First-principles data

acetylacetone (enol) adsorbed on fluorinated hexagonal La2O3(0001), with 15.0 F per nm², non-dissociative adsorption, θ = 0.83 nm⁻²
functional: r2SCAN+rVV10
remark: one of several forms of this termination; the surface is metastable, as it has a lower form
shortest bond from adsorbate O to surface La: 2.57 Å
largest change in O–H bond distance upon adsorption: -0.031 Å
largest change in C–O bond distance upon adsorption: 0.015 Å